HSE06@PBE gives the (100) surface plane of TlGaSe2 (I4/mcm, no. 140) (11.7 Å film) a theoretical bandgap of 1.04 eV. In the lab, bulk TlGaSe2 (C2/c) shows a band gap of 1.93 eV (indirect). PBE0@PBE predicts that GeSiO4 (C2221, no. 20) has a theoretical bandgap of 7.18 eV. DFT (PBE) predicts that the (11-20) surface plane of MgZn3S2Se2 (P3m1, no. 156) (8.0 Å film) has a theoretical bandgap of 2.33 eV. PBE+D3(BJ) predicts that an isolated sheet of HfTaSe4 (C2/m, no. 12) (2 layers) has a theoretical bandgap of 0.00 eV. PBE0@PBE predicts that CdZnGa4O8 (F-43m) has a theoretical bandgap of 4.36 eV. r2SCAN meta-GGA predicts that Hg4Zn6Te5SSe4 (Pm) has a theoretical bandgap of 0.00 eV. DFT (PBEsol) gives the (110) surface of ZrNF (F-43m) (9.1 Å film) a theoretical bandgap of 2.89 eV. DFT-LDA gives the (11-20) surface plane of GaAlNAs (P3m1, no. 156) (10.6 Å film) a theoretical bandgap of 0.34 eV.